According to RPBE, Pt2PdSi (Cmcm, No. 63) has a RPBE adsorption energy of H of -0.32 eV and a RPBE-calculated adsorption energy E_ads for OH of -0.42 eV.
At the RPBE level, a (-113)-oriented Ag2Al13 surface (P-1, No. 2) shows a RPBE adsorption energy of H of 0.27 eV.
At the RPBE level, a (01-11)-oriented alpha-tantalum hemicarbide surface (P-3m1, No. 164) shows a RPBE adsorption energy of H of -1.238 eV.
According to RPBE, a (001)-oriented In5S7 surface (C2/m, No. 12) (remark: relaxed again to a volume 11% larger than its try's) has a RPBE adsorption energy of H of 0.09 eV, a RPBE-calculated adsorption energy E_ads for OH of 0.08 eV and a relative adsorption energy E_ad(H) − E_ad(OH) at the RPBE level of 0.01 eV.
According to RPBE, the (010) surface of ZrTi2Ge (Cmcm) has a RPBE adsorption energy of H of -0.41 eV, a RPBE adsorption energy of N of -0.67 eV and a difference in energy of adsorption (H minus N) at the GGA-RPBE level of 0.256 eV.
According to RPBE, a (123)-oriented Ca3Zn3Ga8 surface (Immm, No. 71) (remark: relaxed again to a volume 8% larger than its try's) has a RPBE adsorption energy of H of -0.064 eV, a RPBE-calculated adsorption energy E_ads for CO of -0.34 eV and a relative adsorption energy E_ad(H) − E_ad(CO) at the RPBE level of 0.27 eV.
At the RPBE level, a (01-12)-oriented CaTi2N3 surface (P-3m1, No. 164) (slab: large) shows a RPBE adsorption energy of H of -0.20 eV, a RPBE-calculated adsorption energy E_ads for OH of -1.118 eV and a relative adsorption energy E_ad(H) − E_ad(OH) at the RPBE level of 0.91 eV.
At the RPBE level, Hf6N5 (C2/m, No. 12) shows a RPBE adsorption energy of H of -0.271 eV.
At the RPBE level, the (011) surface of Hf3V2Ga6 (Pmmn) shows a RPBE adsorption energy of H of -0.75 eV.
At the RPBE level, a (01-12)-oriented LuMg2Cr3S8 surface (R-3m, No. 166) shows a RPBE adsorption energy of H of 0.24 eV.
According to RPBE, a (10-13)-oriented Hf2Zr3N4 surface (P-3m1, No. 164) has a RPBE adsorption energy of H of -1.27 eV.
According to RPBE, a (0001)-oriented MoRu3 surface (P-6m2, No. 187) has a RPBE adsorption energy of H of -0.46 eV, a RPBE-calculated adsorption energy E_ads for OH of 0.00 eV and a relative adsorption energy E_ad(H) − E_ad(OH) at the RPBE level of -0.46 eV.
According to RPBE, a (111)-oriented Pd5Se8 surface (F-43m, No. 216) has a RPBE adsorption energy of H of 0.041 eV, a RPBE-calculated adsorption energy E_ads for CO of -0.94 eV and a relative adsorption energy E_ad(H) − E_ad(CO) at the RPBE level of 0.98 eV.
According to RPBE, a (010)-oriented NbTe5 surface (Cmcm, No. 63) has a RPBE adsorption energy of H of 0.88 eV, a RPBE adsorption energy of N of 1.77 eV and a difference in energy of adsorption (H minus N) at the GGA-RPBE level of -0.889 eV.
According to RPBE, Pd4Au3Zn (P4/mmm, No. 123) has a RPBE adsorption energy of H of -0.25 eV, a RPBE adsorption energy of S of -0.69 eV and a difference in energy of adsorption (H minus S) at the GGA-RPBE level of 0.44 eV.
At the RPBE level, a (001)-oriented Hf3Tc2Ni surface (P4/mmm, No. 123) shows a RPBE adsorption energy of H of -0.42 eV, a RPBE adsorption energy of S of -3.33 eV and a difference in energy of adsorption (H minus S) at the GGA-RPBE level of 2.91 eV.